Crystal; Case; Functional; Position of the slab's highest occupied electronic level after the step and loss of any gaseous product (vacuum level set to zero) [eV]; E_LUMO of the reacted slab (E_vac = 0, any gas product removed) [eV]; Shift in the out-of-plane dipole per cell relative to the pre-step surface (positive toward vacuum, after reaction and loss of any volatile product) [e Å]
α-cristobalite SiO2(101) with 4.9 single silanols per nm²; etch step (*O)3Si(SH) + HF(g) + H2O(g) → (*O)3SiF + H2O(g) + H2S(g) (HF replacing SH, with H2O as the proton's relay), 1.63 nm² cell; r2SCAN+rVV10; -7.97; -1.42; 0.22